crystal  symmetry  theory  result
Cs2YbBrCl3  I4mm, tetragonal  DFT-HSE06  theoretical Eg^dir 2.89 eV; theoretical E_gap with SO coupling 2.26 eV; theoretical smallest direct gap including spin–orbit coupling (SOC) 2.26 eV
CuZnP2O7  P-1, triclinic  DFT-HSE06  theoretical Eg^dir 4.19 eV